We ran DFT (r2SCAN) on TiZnIn2 (P4/mmm) and found that its minimum titanium–indium bond distance d$_{min}$ is 2.96 angstrom and its minimum zinc–indium bond distance d$_{min}$ is 2.96 angstrom. We ran DFT (r2SCAN) on LaYPt$_{2}$ (Amm2) and found that its minimum lanthanum–platinum bond distance d$_{min}$ is 2.93 angstrom, its closest Pt–Pt contact distance is 2.97 angstrom and its minimum yttrium–platinum bond distance d$_{min}$ is 3.00 angstrom. We ran DFT (r2SCAN) on ErCo9Si2 (I4_1/amd, no. 141) and found that its closest Co–Co contact distance is 2.31 angstrom, its minimum cobalt–silicon bond distance d$_{min}$ is 2.34 angstrom and its minimum erbium–cobalt bond distance d$_{min}$ is 3.03 angstrom. We ran DFT (r2SCAN) on Mg5Ag2 (C2/c) and found that its minimum magnesium–silver bond distance d$_{min}$ is 2.81 angstrom.